First-principles data

We ran r²SCAN on an In atom (bonded to 5 O; 3.96 Å from the defect) at an O vacancy holding one H (charge +1; as H on metal; the missing O was bonded to 2 In and 1 Ga; nearest metals In at 2.0 Å, Ga at 2.0 Å, In at 2.1 Å, Ga at 3.2 Å and Zn at 3.6 Å) in a-InGaZnO (In:Ga:Zn = 2:1:2) (remark: not checked against measurements; a learned potential made the glass; includes a lasting rearrangement of the glass; without the cell's charged background, about 0.2 eV higher per unit of positive charge; with the core hole its sign may differ) and found that its initial-state indium 1s core-electron binding energy minus its mean value in the film without defects is -0.04 eV and its ΔEB(In 1s, initial state) with respect to the same site in the defect-free cell is 0.12 eV.
We ran r²SCAN on diffusion of the pair of substitutional C and a vacancy on Si sites along the Σ11 (113)[1-10] symmetric tilt grain boundary in fluorite NiSi2 (remark: not checked against measurements; the defect's lowest form includes an antisite, and might come apart) and found that its migration energy along [1-10] is 2.07 eV, its migration energy along [33-2] is 3.53 eV, its lowest-direction migration energy relative to bulk is 0.65 eV and its migration barrier in the easiest direction minus the bulk's, plus the segregation energy is -0.97 eV.
When perovskite CaTiO3 with 1 Pb for Ca in 8 formula units (stress-free) is calculated with PBEsol (remark: not checked against measurements; the perovskite cell's tilts and polarity may come from its cation order), the E_form from 0.875 perovskite-type CaTiO3 and 0.125 perovskite-type PbTiO3 is 47.8 meV per formula unit.
We ran r2SCAN molecular dynamics on the recoil ejection of HfCl(OH2) from the surface of amorphous HfO2 with 6.7 OH per nm², then modified (added HCl: 3.3 per nm²) (kick along the outward normal to the group fragment of 1 Hf, 1 Cl, 1 O and 2 H as a whole, which has 5 Hf-O bonds to the surface and whose Hf lies 2.37 Å below the highest atom, 1.19 nm² cell at 0 K, one trajectory after a recoil of 11.6 eV, the departing fragment being the kicked atoms with any ligands that hung on them, less any that have broken away) (remark: may be off, as the trajectory didn't conserve energy well; a learned potential made the glass) and found that its total on-site magnetic moment of the departing fragment's atoms at 283.3 fs is 0.00 μB, its total on-site magnetic moment of the departing fragment's atoms at 380.8 fs is 0.00 μB and its total on-site magnetic moment of the departing fragment's atoms at 430.3 fs is 0.00 μB.
We ran HSE06 on r2SCAN geometries on a Zn atom (bonded to 4 O at 1.92 to 2.05 Å) in a-InGaZnO (In:Ga:Zn = 1:1:4) (defect-free, quenched sample 6) (remark: such values missed their lab check; a learned potential made the glass) and found that its ⁶⁷Zn NMR quadrupolar coupling parameter C_Q is 20.7 MHz.
We ran rev-vdW-DF2 on the band of the symmetric C-H stretch of CH3 bonded to three Rh (one mode per cell) at the reacting site after the step InMe3 → InMe2* + Me* on Rh(111) with no preadsorbed species (1.0 nm² cell) (remark: not checked against measurements; the product may have lower forms) and found that its absolute IR intensity A per cell (E-field perpendicular to the surface) is 0.0 km/mol.
We ran PBEsol on HSE06 geometries on the Cd_Ga–Cd_Ga complex in alpha-gallium(III) nitride (charge +1, spin 3/2, about C1 symmetry, nucleus: Ga with 4 N at 1.94 to 1.95 Å, 3.85 Å from the atom with the most spin, mean of 2 alike) (remark: the isotropic part lacks core polarization) and found that its isotropic hyperfine parameter a(⁶⁹Ga) is -14.9 MHz and its ⁶⁹Ga anisotropic hyperfine parameter b (A∥ = a + 2b) is 0.35 MHz.
When the aqueous cleavage of the Si-Si bond of SiH(OSiH3)2-SiH3 (a cluster model of silicon's native oxide) by acid hydrolysis with H3O⁺ (3 further explicit waters, etchant at 1 mol/L, direct path with no adduct) is calculated with ωB97M-V/SMD//B3LYP-D4 (remark: this method missed its lab check; the change with temperature is unreliable; probably too high, as the hydronium must stay beside the bond), the Gibbs free energy of activation ΔG‡ at 80 °C for the greatest climb from the reactants or any previously reached minimum is 170.7 kJ/mol, the log10(k_Eyring/s⁻¹) per bond at 80 °C with 1 mol/L etchant is -12.4, the Gibbs free energy of activation ΔG‡ at 160 °C for the greatest climb from the reactants or any previously reached minimum is 187.7 kJ/mol and the log10(k_Eyring/s⁻¹) per bond at 160 °C with 1 mol/L etchant is -9.7.
When an O atom (bonded to 2 In, 1 Ga and 1 Zn at 1.91 to 2.21 Å) in a-InGaZnO (In:Ga:Zn = 4:1:1) (defect-free, quenched sample 5) is calculated with r²SCAN (remark: such values missed their lab check; a learned potential made the glass), the nuclear quadrupole coupling constant C_Q of ¹⁷O is -0.84 MHz and the asymmetry parameter η of the electric field gradient tensor is 0.32.
We ran r²SCAN on In on C's site in C (space group Fd-3m) (net spin 1 μB at charge 0 and 0 μB at charge -1) (remark: such values missed their lab check) and found that its 0 K emission peak width (FWHM) for capture of a CBM electron by the 0 charge state is 0.26 eV.
When the reaction C=C + NH3 → C(NH2)-CH of one molecule with one C=C bond in a-C:H with a hydrogen content of 36 at.% (simulation cell C96H54) (at one 1.35 Å bond picked as typical, with the attacked C bonded to 3 C, and the double bond's other C to 1 H and 2 C at angles of 120° and 124° to the bond) is calculated with r2SCAN on r2SCAN+rVV10 geometries (remark: the same calculation in r2SCAN+rVV10 missed its lab check on reaction energies; the glass is a bond-switching model), the ΔrE relative to the infinitely separated molecule and glass, negative if exoergic is 1.03 eV.
When the intermediate that forms as HBr cleaves the In–N bond of an aqueous In(OH)2(H2O)-NH2 cluster representing InN (3 further explicit waters, etchant at 1 mol/L, its parts already together, a path on which the metal first binds the new group; at this point: with the bond whole and a new group other than water on the metal) is calculated with ωB97M-V/SMD//B3LYP-D4, the bond order (Wiberg) of the In–N linkage to the departing fragment is 0.32.
When a hydroxyl's O at an O vacancy holding two H (charge +2) in a-InGaZnO (In:Ga:Zn = 10:1:1) is calculated with r2SCAN ΔSCF (remark: a learned potential made the glass; without the cell's charged background, about 0.2 eV higher per unit of positive charge; some sites include a lasting rearrangement of the glass), the average O 1s binding energy shift of 7 sites with respect to the O average in the defect-free film is 1.57 eV, the O 1s binding energy minus its mean over O atoms in the defect-free film, lowest of 7 sites is 1.18 eV and the ΔBE(O 1s) relative to the O mean in the defect-free film (max of 7 sites) is 1.84 eV.
When an Ag atom occupying an Ni site in amorphous Ni50Ta50 (mean over sites) is calculated with PBEsol on r2SCAN geometries (remark: not checked against measurements; a learned potential made the glass; only 2 sites gave a value), the ΔE_sub, reference: bulk Ag, bulk Ni is 1.67 eV.
We ran r2SCAN on PBEsol geometries on tantalum atoms randomly occupying aluminum lattice sites in tetragonal CuAl2 (copper dialuminide) (space group I4/mcm) (11.9 per 100 lattice sites, or 18% of the Al sites) and found that its density of states at the Fermi level is 0.37 states/(eV atom).
We ran LDA on an NbOI2-type monolayer of NbOI2 (at +4% strain along the metal-oxygen chain axis with the other axis held, relaxed from a polar start) (remark: the same calculation in r2SCAN+rVV10 missed its lab check) and found that its metal-site polar displacement along the M–O chains is 0.188 angstrom.